Computed values

Q: What does rev-vdW-DF2 give for the reaction Ru(cymene)(chd)* + O* → Ru(cyclo[CH2CHCHCHCHCH])(cymene)* + OH* on Ru(10-11) (chd: 1,3-cyclohexadiene, cymene: p-cymene) (remark: this method puts whole depositions too far uphill)?
A: The reaction energy (each species adsorbed separately) is -2.92 eV.

Q: What does r2SCAN+rVV10//rev-vdW-DF2 give for the reaction Mo(C6H6)* → Mo* + C6H6* on Mo(110) precovered with 4.5 CN per nm² (1.12 nm² cell) (remark: this method puts whole depositions too far uphill; the layer rearranges into a higher form than its reference, and a lower one may exist)?
A: The reaction energy (each species adsorbed separately) is 0.38 eV.